We ran DFT (r2SCAN) on tetragonal Ga5CoTi (space group P4/mmm) and found that its intraband plasma frequency Ωp is 4.8 eV, its r.m.s. band velocity at the Fermi level is 0.60 ×10⁶ m/s, its D(EF) including both spins is 0.36 per eV per atom, its total e–ph coupling constant is 0.41, its transport electron-phonon coupling constant is 0.41 and its phonon energy at 50% of the integrated transport EPC strength λtr is 17 meV.
We ran PBEsol with spin–orbit coupling on orthorhombic AuCuBa2 (space group Pmc21) and found that its intraband plasma frequency Ωp is 2.2 eV, its r.m.s. band velocity at the Fermi level is 0.31 ×10⁶ m/s, its D(EF) including both spins is 0.62 per eV per atom, its total e–ph coupling constant is 0.31, its transport electron-phonon coupling constant is 0.31 and its phonon energy at 50% of the integrated transport EPC strength λtr is 7.6 meV.
When orthorhombic Sc4As3S (space group Cmmm) is calculated with DFT (r2SCAN), the intraband plasma frequency Ωp is 3.9 eV, the r.m.s. band velocity at the Fermi level is 0.70 ×10⁶ m/s, the ω_log is 25 meV, the coupling-weighted RMS phonon energy is 27 meV, the λ⟨ω²⟩ is 130 meV² and the phonon energy at 50% of the integrated e-ph coupling strength λ is 28 meV.
We ran DFT (r2SCAN) on orthorhombic In5Pd2Sr (space group Immm) and found that its ωp (E ∥ a) is 5.3 eV, its plasma energy ħω_p in the b direction is 4.2 eV and its ħω_p,c is 4.8 eV.
We ran DFT (r2SCAN) on Sr2PdAu3Al4 (space group P-4m2) and found that its intraband plasma frequency Ωp is 4.8 eV, its r.m.s. band velocity at the Fermi level is 0.65 ×10⁶ m/s, its D(EF) including both spins is 0.43 per eV per atom, its total e–ph coupling constant is 0.48, its transport electron-phonon coupling constant is 0.50 and its phonon energy at 50% of the integrated transport EPC strength λtr is 8.9 meV.
When BaAu5 (space group P6/mmm) is calculated with PBEsol with spin–orbit coupling, the intraband plasma frequency Ωp is 4.4 eV, the r.m.s. band velocity at the Fermi level is 0.60 ×10⁶ m/s, the D(EF) including both spins is 0.46 per eV per atom, the total e–ph coupling constant is 0.47, the transport electron-phonon coupling constant is 0.48 and the phonon energy at 50% of the integrated transport EPC strength λtr is 6.7 meV.
We ran PBEsol with spin–orbit coupling on NiAs-type IrSn (space group P63/mmc) and found that its ωp (E ∥ a) is 6.4 eV and its ħω_p,c is 4.6 eV.
When LaPdPb (space group P-62m) is calculated with DFT (r2SCAN), the intraband plasma frequency Ωp is 2.2 eV, the r.m.s. band velocity at the Fermi level is 0.39 ×10⁶ m/s, the D(EF) including both spins is 0.29 per eV per atom, the total e–ph coupling constant is 0.19, the transport electron-phonon coupling constant is 0.21 and the phonon energy at 50% of the integrated transport EPC strength λtr is 9.0 meV.
When Y2NiRu3 (space group R-3m) is calculated with DFT (r2SCAN), the intraband plasma frequency Ωp is 3.4 eV, the r.m.s. band velocity at the Fermi level is 0.42 ×10⁶ m/s, the ω_log is 15 meV, the coupling-weighted RMS phonon energy is 16 meV, the λ⟨ω²⟩ is 130 meV² and the phonon energy at 50% of the integrated e-ph coupling strength λ is 15 meV.
We ran DFT-PBEsol on cubic GdLa3O (space group Pm-3m) and found that its spin-resolved plasma frequency ωp (each spin) is 2.6 eV, its DOS at EF per spin channel is 0.51 per eV per atom, its electron–phonon coupling constant λ for each spin channel is 0.54 and its transport electron-phonon coupling constant for each spin channel is 0.53.
When cubic perovskite strontium ferrate(IV) (space group Pm-3m) is calculated with DFT-PBEsol, the ħω_p (majority spin) is 3.6 eV, the majority-spin DOS at EF is 0.077 per eV per atom, the e–ph coupling parameter λ_maj of majority-spin electrons is 0.42, the λtr (majority spin) is 0.60, the Drude plasma energy ħω_p in the minority-spin channel is 2.6 eV and the minority-spin DOS at EF is 0.15 per eV per atom.
We ran DFT (r2SCAN) on orthorhombic GaZr4C2 (space group Cmcm) and found that its intraband plasma frequency Ωp is 3.4 eV, its r.m.s. band velocity at the Fermi level is 0.40 ×10⁶ m/s, its D(EF) including both spins is 0.45 per eV per atom, its total e–ph coupling constant is 0.37, its transport electron-phonon coupling constant is 0.42 and its phonon energy at 50% of the integrated transport EPC strength λtr is 22 meV.
When hexagonal Ti15Si9C (space group P63mc) is calculated with DFT-PBEsol, the intraband plasma frequency Ωp is 2.1 eV, the r.m.s. band velocity at the Fermi level is 0.20 ×10⁶ m/s, the D(EF) including both spins is 0.62 per eV per atom, the total e–ph coupling constant is 0.36, the transport electron-phonon coupling constant is 0.37 and the phonon energy at 50% of the integrated transport EPC strength λtr is 24 meV.
We ran DFT (r2SCAN) on cubic Bi3Ba4 (space group I-43d) and found that its intraband plasma frequency Ωp is 1.6 eV, its r.m.s. band velocity at the Fermi level is 0.19 ×10⁶ m/s, its D(EF) including both spins is 1.21 per eV per atom, its total e–ph coupling constant is 0.43, its transport electron-phonon coupling constant is 0.45 and its phonon energy at 50% of the integrated transport EPC strength λtr is 6.5 meV.
We ran PBEsol with spin–orbit coupling on epsilon-hafnium dihydride and found that its intraband plasma frequency Ωp is 3.5 eV, its r.m.s. band velocity at the Fermi level is 0.53 ×10⁶ m/s, its D(EF) including both spins is 0.14 per eV per atom, its total e–ph coupling constant is 0.19, its transport electron-phonon coupling constant is 0.20 and its phonon energy at 50% of the integrated transport EPC strength λtr is 14 meV.
We ran PBEsol with spin–orbit coupling on rhombohedral Mo2WV2 (space group R-3m) and found that its intraband plasma frequency Ωp is 6.1 eV, its r.m.s. band velocity at the Fermi level is 0.60 ×10⁶ m/s, its ω_log is 24 meV, its coupling-weighted RMS phonon energy is 28 meV, its λ⟨ω²⟩ is 190 meV² and its phonon energy at 50% of the integrated e-ph coupling strength λ is 28 meV.
We ran PBEsol with spin–orbit coupling on cubic TiAu3Te4 (space group P-43m) and found that its intraband plasma frequency Ωp is 2.4 eV, its r.m.s. band velocity at the Fermi level is 0.33 ×10⁶ m/s, its D(EF) including both spins is 0.59 per eV per atom, its total e–ph coupling constant is 0.54, its transport electron-phonon coupling constant is 0.53 and its phonon energy at 50% of the integrated transport EPC strength λtr is 5.8 meV.
We ran DFT (r2SCAN) on tetragonal Al3AuY (space group I4mm) and found that its ωp (E ∥ a) is 4.6 eV and its ħω_p,c is 3.6 eV.
We ran DFT (r2SCAN) on cubic PtBaP (space group P213) and found that its intraband plasma frequency Ωp is 1.7 eV, its r.m.s. band velocity at the Fermi level is 0.30 ×10⁶ m/s, its ω_log is 16 meV, its coupling-weighted RMS phonon energy is 22 meV, its λ⟨ω²⟩ is 150 meV² and its phonon energy at 50% of the integrated e-ph coupling strength λ is 14 meV.
When η2-AlCu (space group C2/m) is calculated with DFT (r2SCAN), the intraband plasma frequency Ωp is 6.8 eV, the r.m.s. band velocity at the Fermi level is 1.12 ×10⁶ m/s, the D(EF) including both spins is 0.19 per eV per atom, the total e–ph coupling constant is 0.20, the transport electron-phonon coupling constant is 0.20 and the phonon energy at 50% of the integrated transport EPC strength λtr is 21 meV.
When La4Ni2Rh (space group Fdd2) is calculated with DFT (r2SCAN), the intraband plasma frequency Ωp is 2.2 eV, the r.m.s. band velocity at the Fermi level is 0.22 ×10⁶ m/s, the ω_log is 6.8 meV, the coupling-weighted RMS phonon energy is 8.2 meV, the λ⟨ω²⟩ is 93 meV² and the phonon energy at 50% of the integrated e-ph coupling strength λ is 6.8 meV.
We ran PBEsol with spin–orbit coupling on tetragonal Zn4MnHf5 (space group P4/mmm) and found that its intraband plasma frequency Ωp is 2.2 eV, its r.m.s. band velocity at the Fermi level is 0.32 ×10⁶ m/s, its ω_log is 14 meV, its coupling-weighted RMS phonon energy is 18 meV, its λ⟨ω²⟩ is 55 meV² and its phonon energy at 50% of the integrated e-ph coupling strength λ is 15 meV.
When rhombohedral Pd3Ca2Ge (space group R-3m) is calculated with DFT (r2SCAN), the intraband plasma frequency Ωp is 4.2 eV, the r.m.s. band velocity at the Fermi level is 0.68 ×10⁶ m/s, the ω_log is 13 meV, the coupling-weighted RMS phonon energy is 16 meV, the λ⟨ω²⟩ is 48 meV² and the phonon energy at 50% of the integrated e-ph coupling strength λ is 14 meV.
We ran DFT (r2SCAN) on Pd4Se (space group P-421c) and found that its intraband plasma frequency Ωp is 2.6 eV, its r.m.s. band velocity at the Fermi level is 0.31 ×10⁶ m/s, its ω_log is 12 meV, its coupling-weighted RMS phonon energy is 14 meV, its λ⟨ω²⟩ is 60 meV² and its phonon energy at 50% of the integrated e-ph coupling strength λ is 12 meV.
We ran DFT (r2SCAN) on orthorhombic Al4Ni2ZrSc (space group Amm2) and found that its intraband plasma frequency Ωp is 3.3 eV, its r.m.s. band velocity at the Fermi level is 0.51 ×10⁶ m/s, its ω_log is 23 meV, its coupling-weighted RMS phonon energy is 26 meV, its λ⟨ω²⟩ is 120 meV² and its phonon energy at 50% of the integrated e-ph coupling strength λ is 22 meV.
When orthorhombic AlZn3Ca3 (space group Cmcm) is calculated with DFT (r2SCAN), the intraband plasma frequency Ωp is 3.5 eV, the r.m.s. band velocity at the Fermi level is 0.45 ×10⁶ m/s, the D(EF) including both spins is 0.54 per eV per atom, the total e–ph coupling constant is 0.34, the transport electron-phonon coupling constant is 0.36 and the phonon energy at 50% of the integrated transport EPC strength λtr is 15 meV.
When ZrCuSiAs (space group P4/nmm) is calculated with DFT (r2SCAN), the intraband plasma frequency Ωp is 3.3 eV, the r.m.s. band velocity at the Fermi level is 0.68 ×10⁶ m/s, the D(EF) including both spins is 0.15 per eV per atom, the total e–ph coupling constant is 0.18, the transport electron-phonon coupling constant is 0.18 and the phonon energy at 50% of the integrated transport EPC strength λtr is 29 meV.
When tetragonal Au4Mg2Ca (space group I4/mmm) is calculated with PBEsol with spin–orbit coupling, the ωp (E ∥ a) is 5.3 eV and the ħω_p,c is 4.7 eV.
We ran PBEsol with spin–orbit coupling on tetragonal Ga6IrSr (space group P4/mmm) and found that its ωp (E ∥ a) is 5.4 eV and its ħω_p,c is 4.0 eV.
When tetragonal CuIrMg4 (space group I422) is calculated with DFT (r2SCAN), the ωp (E ∥ a) is 2.6 eV and the ħω_p,c is 2.7 eV.
We ran PBEsol with spin–orbit coupling on orthorhombic Bi3Sc4Te (space group Cmmm) and found that its intraband plasma frequency Ωp is 3.4 eV, its r.m.s. band velocity at the Fermi level is 0.56 ×10⁶ m/s, its D(EF) including both spins is 0.37 per eV per atom, its total e–ph coupling constant is 0.22, its transport electron-phonon coupling constant is 0.27 and its phonon energy at 50% of the integrated transport EPC strength λtr is 20 meV.
We ran PBEsol with spin–orbit coupling on hexagonal In3Pt2NiSc3 (space group P-62m) and found that its ωp (E ∥ a) is 2.8 eV and its ħω_p,c is 4.7 eV.